First-principles data

We ran r2SCAN on a (011̄2)-oriented surface of AlN (aluminum nitride) [No. 186] (structure: wurtzite, slab: 18.3 Å, cut: stepped, surface cell: 6.21 × 7.96 Å, cell angle: 67°, site: N on one of the two faces, depth below the outermost atom: 0.27 Å) (remark: may depend on the slab's thickness) and found that its net Bader charge is -2.31 e and its closest N-Al contact is 1.754 Å.
We ran r2SCAN on a (100)-oriented surface of WSi₂ (tungsten disilicide) [No. 139] (tungsten atom 0.01 Å under the top atom of a C11b-type slab, 16.1 Å thick, cut with steps in a cell measuring 3.21 by 15.60 Å) and found that its net Bader charge is 0.05 e and its closest W-Si contact is 2.512 Å.
When the (111) surface of TaC [Fm-3m] (15.5 Å slab, with a stepped cut in a cell of 6.31 × 6.31 Å at 60°, on one of the slab's two faces, for the C atom 2.26 Å below the outermost atom) is calculated with r2SCAN, the net Bader charge is -2.13 e and the closest C-Ta contact is 2.218 Å.